DFT results

La8SnSb3Te4 (R-3m) | r²SCAN+rVV10 | CIE L*: 64 | CIE a*: -3 | b* (CIELAB color): 1 | C*: 3
Mg5Al (P-62m) | r2SCAN | CIE L*: 96 | CIE a*: 0.00 | b* (CIELAB color): 0.00 | C*: 0.00